Computed values

With binary-encounter-Bethe (BEB) theory on G0W0 levels//ωB97X-D3(BJ), we obtain for gaseous ZrMeF (name: fluoro(methyl)zirconium) (remark: not checked against measurements; a ground state's spin is unsure) a total ionisation cross section σ<sub>ion</sub> for 8 eV electrons of 0.376 Å², a total ionisation cross section σ<sub>ion</sub> for 10 eV electrons of 1.12 Å², a total ionisation cross section σ<sub>ion</sub> for 12 eV electrons of 1.98 Å², a total ionisation cross section σ<sub>ion</sub> for 15 eV electrons of 3.23 Å², a total ionisation cross section σ<sub>ion</sub> for 20 eV electrons of 5.46 Å² and a total ionisation cross section σ<sub>ion</sub> for 30 eV electrons of 8.13 Å². With binary-encounter-Bethe (BEB) theory on G0W0 levels//ωB97X-D3(BJ), we obtain for gaseous CuCp(SMe2) (name: (cyclopentadienyl)(dimethyl sulfide)copper) (remark: not checked against measurements) a total ionisation cross section σ<sub>ion</sub> for 8 eV electrons of 0.307 Å², a total ionisation cross section σ<sub>ion</sub> for 10 eV electrons of 1.13 Å², a total ionisation cross section σ<sub>ion</sub> for 12 eV electrons of 2.17 Å², a total ionisation cross section σ<sub>ion</sub> for 15 eV electrons of 4.66 Å², a total ionisation cross section σ<sub>ion</sub> for 20 eV electrons of 9.77 Å² and a total ionisation cross section σ<sub>ion</sub> for 30 eV electrons of 17.6 Å². Calculations on gaseous Bi(NMe2)2 (name: bis(dimethylamido)bismuth) with binary-encounter-Bethe (BEB) theory on G0W0 levels//ωB97X-D3(BJ) (remark: not checked against measurements) yield a total ionisation cross section σ<sub>ion</sub> for 8 eV electrons of 0.345 Å², a total ionisation cross section σ<sub>ion</sub> for 10 eV electrons of 1.40 Å², a total ionisation cross section σ<sub>ion</sub> for 12 eV electrons of 2.75 Å², a total ionisation cross section σ<sub>ion</sub> for 15 eV electrons of 5.21 Å², a total ionisation cross section σ<sub>ion</sub> for 20 eV electrons of 10.3 Å² and a total ionisation cross section σ<sub>ion</sub> for 30 eV electrons of 17.3 Å². Calculations on gaseous YCp3 (name: tris(cyclopentadienyl)yttrium) with binary-encounter-Bethe (BEB) theory on G0W0 levels//ωB97X-D3(BJ) (remark: not checked against measurements) yield a total ionisation cross section σ<sub>ion</sub> for 8 eV electrons of 0.199 Å², a total ionisation cross section σ<sub>ion</sub> for 10 eV electrons of 1.97 Å², a total ionisation cross section σ<sub>ion</sub> for 12 eV electrons of 4.37 Å², a total ionisation cross section σ<sub>ion</sub> for 15 eV electrons of 9.34 Å², a total ionisation cross section σ<sub>ion</sub> for 20 eV electrons of 18.1 Å² and a total ionisation cross section σ<sub>ion</sub> for 30 eV electrons of 30.6 Å². Calculations on gaseous W(CO)2 (name: dicarbonyltungsten) with binary-encounter-Bethe (BEB) theory on G0W0 levels//ωB97X-D3(BJ) (remark: not checked against measurements) yield a total ionisation cross section σ<sub>ion</sub> for 8 eV electrons of 0.117 Å², a total ionisation cross section σ<sub>ion</sub> for 10 eV electrons of 1.29 Å², a total ionisation cross section σ<sub>ion</sub> for 12 eV electrons of 2.42 Å², a total ionisation cross section σ<sub>ion</sub> for 15 eV electrons of 3.91 Å², a total ionisation cross section σ<sub>ion</sub> for 20 eV electrons of 6.72 Å² and a total ionisation cross section σ<sub>ion</sub> for 30 eV electrons of 10.4 Å². Calculations on gaseous La(OMe) (name: methoxolanthanum) with binary-encounter-Bethe (BEB) theory on G0W0 levels//ωB97X-D3(BJ) (remark: not checked against measurements) yield a total ionisation cross section σ<sub>ion</sub> for 8 eV electrons of 3.29 Å², a total ionisation cross section σ<sub>ion</sub> for 10 eV electrons of 5.02 Å², a total ionisation cross section σ<sub>ion</sub> for 12 eV electrons of 6.39 Å², a total ionisation cross section σ<sub>ion</sub> for 15 eV electrons of 7.94 Å², a total ionisation cross section σ<sub>ion</sub> for 20 eV electrons of 9.95 Å² and a total ionisation cross section σ<sub>ion</sub> for 30 eV electrons of 12.0 Å². With binary-encounter-Bethe (BEB) theory on G0W0 levels//ωB97X-D3(BJ), we obtain for gaseous YF (name: yttrium monofluoride) (remark: not checked against measurements) a total ionisation cross section σ<sub>ion</sub> for 8 eV electrons of 1.09 Å², a total ionisation cross section σ<sub>ion</sub> for 10 eV electrons of 2.36 Å², a total ionisation cross section σ<sub>ion</sub> for 12 eV electrons of 3.30 Å², a total ionisation cross section σ<sub>ion</sub> for 15 eV electrons of 4.28 Å², a total ionisation cross section σ<sub>ion</sub> for 20 eV electrons of 5.53 Å² and a total ionisation cross section σ<sub>ion</sub> for 30 eV electrons of 6.61 Å². Calculations on gaseous Ni(acac) (name: (acetylacetonato)nickel) with binary-encounter-Bethe (BEB) theory on G0W0 levels//ωB97X-D3(BJ) (remark: not checked against measurements) yield a total ionisation cross section σ<sub>ion</sub> for 8 eV electrons of 0.0488 Å², a total ionisation cross section σ<sub>ion</sub> for 10 eV electrons of 0.595 Å², a total ionisation cross section σ<sub>ion</sub> for 12 eV electrons of 1.39 Å², a total ionisation cross section σ<sub>ion</sub> for 15 eV electrons of 3.09 Å², a total ionisation cross section σ<sub>ion</sub> for 20 eV electrons of 7.06 Å² and a total ionisation cross section σ<sub>ion</sub> for 30 eV electrons of 13.0 Å². With binary-encounter-Bethe (BEB) theory on G0W0 levels//ωB97X-D3(BJ), we obtain for gaseous V(NEtMe)2 (name: bis(ethylmethylamido)vanadium) (remark: not checked against measurements) a total ionisation cross section σ<sub>ion</sub> for 8 eV electrons of 0.363 Å², a total ionisation cross section σ<sub>ion</sub> for 10 eV electrons of 1.58 Å², a total ionisation cross section σ<sub>ion</sub> for 12 eV electrons of 2.94 Å², a total ionisation cross section σ<sub>ion</sub> for 15 eV electrons of 5.83 Å², a total ionisation cross section σ<sub>ion</sub> for 20 eV electrons of 11.9 Å² and a total ionisation cross section σ<sub>ion</sub> for 30 eV electrons of 20.6 Å². With binary-encounter-Bethe (BEB) theory on G0W0 levels//ωB97X-D3(BJ), we obtain for gaseous MgMe (name: methylmagnesium) (remark: not checked against measurements) a total ionisation cross section σ<sub>ion</sub> for 8 eV electrons of 0.361 Å², a total ionisation cross section σ<sub>ion</sub> for 10 eV electrons of 1.02 Å², a total ionisation cross section σ<sub>ion</sub> for 12 eV electrons of 1.85 Å², a total ionisation cross section σ<sub>ion</sub> for 15 eV electrons of 3.09 Å², a total ionisation cross section σ<sub>ion</sub> for 20 eV electrons of 4.78 Å² and a total ionisation cross section σ<sub>ion</sub> for 30 eV electrons of 6.59 Å². Calculations on gaseous Hf(NEtMe)4 (name: tetrakis(ethylmethylamido)hafnium (TEMAH)) with binary-encounter-Bethe (BEB) theory on G0W0 levels//ωB97X-D3(BJ) (remark: not checked against measurements) yield a total ionisation cross section σ<sub>ion</sub> for 8 eV electrons of 0.149 Å², a total ionisation cross section σ<sub>ion</sub> for 10 eV electrons of 1.67 Å², a total ionisation cross section σ<sub>ion</sub> for 12 eV electrons of 3.65 Å², a total ionisation cross section σ<sub>ion</sub> for 15 eV electrons of 9.01 Å², a total ionisation cross section σ<sub>ion</sub> for 20 eV electrons of 20.7 Å² and a total ionisation cross section σ<sub>ion</sub> for 30 eV electrons of 37.2 Å². With binary-encounter-Bethe (BEB) theory on G0W0 levels//ωB97X-D3(BJ), we obtain for gaseous Ni(allyl)2 (name: bis(allyl)nickel) (remark: not checked against measurements) a total ionisation cross section σ<sub>ion</sub> for 8 eV electrons of 0.0305 Å², a total ionisation cross section σ<sub>ion</sub> for 10 eV electrons of 0.861 Å², a total ionisation cross section σ<sub>ion</sub> for 12 eV electrons of 1.96 Å², a total ionisation cross section σ<sub>ion</sub> for 15 eV electrons of 4.21 Å², a total ionisation cross section σ<sub>ion</sub> for 20 eV electrons of 8.55 Å² and a total ionisation cross section σ<sub>ion</sub> for 30 eV electrons of 14.8 Å². Calculations on gaseous Se(NEtMe)2 (name: bis(ethylmethylamido)selenium) with binary-encounter-Bethe (BEB) theory on Hartree-Fock orbitals with an ωB97M-V threshold (remark: not checked against measurements) yield a total ionisation cross section σ<sub>ion</sub> for 8 eV electrons of 0.00645 Å², a total ionisation cross section σ<sub>ion</sub> for 10 eV electrons of 0.641 Å², a total ionisation cross section σ<sub>ion</sub> for 12 eV electrons of 1.59 Å², a total ionisation cross section σ<sub>ion</sub> for 15 eV electrons of 3.66 Å², a total ionisation cross section σ<sub>ion</sub> for 20 eV electrons of 8.78 Å² and a total ionisation cross section σ<sub>ion</sub> for 30 eV electrons of 16.6 Å². Calculations on gaseous Ni(PMe3) (name: (trimethylphosphine)nickel) with binary-encounter-Bethe (BEB) theory on G0W0 levels//ωB97X-D3(BJ) (remark: not checked against measurements; a ground state's spin is unsure) yield a total ionisation cross section σ<sub>ion</sub> for 8 eV electrons of 1.26 Å², a total ionisation cross section σ<sub>ion</sub> for 10 eV electrons of 2.26 Å², a total ionisation cross section σ<sub>ion</sub> for 12 eV electrons of 3.33 Å², a total ionisation cross section σ<sub>ion</sub> for 15 eV electrons of 5.38 Å², a total ionisation cross section σ<sub>ion</sub> for 20 eV electrons of 9.54 Å² and a total ionisation cross section σ<sub>ion</sub> for 30 eV electrons of 15.3 Å². With binary-encounter-Bethe (BEB) theory on G0W0 levels//ωB97X-D3(BJ), we obtain for gaseous WI (name: tungsten monoiodide) (remark: not checked against measurements) a total ionisation cross section σ<sub>ion</sub> for 8 eV electrons of 0.0305 Å², a total ionisation cross section σ<sub>ion</sub> for 10 eV electrons of 0.986 Å², a total ionisation cross section σ<sub>ion</sub> for 12 eV electrons of 2.87 Å², a total ionisation cross section σ<sub>ion</sub> for 15 eV electrons of 5.53 Å², a total ionisation cross section σ<sub>ion</sub> for 20 eV electrons of 8.57 Å² and a total ionisation cross section σ<sub>ion</sub> for 30 eV electrons of 11.7 Å². Calculations on gaseous Hf(NEt2)3 (name: tris(diethylamido)hafnium) with binary-encounter-Bethe (BEB) theory on G0W0 levels//ωB97X-D3(BJ) (remark: not checked against measurements) yield a total ionisation cross section σ<sub>ion</sub> for 8 eV electrons of 1.03 Å², a total ionisation cross section σ<sub>ion</sub> for 10 eV electrons of 2.70 Å², a total ionisation cross section σ<sub>ion</sub> for 12 eV electrons of 4.62 Å², a total ionisation cross section σ<sub>ion</sub> for 15 eV electrons of 9.83 Å², a total ionisation cross section σ<sub>ion</sub> for 20 eV electrons of 20.8 Å² and a total ionisation cross section σ<sub>ion</sub> for 30 eV electrons of 36.2 Å².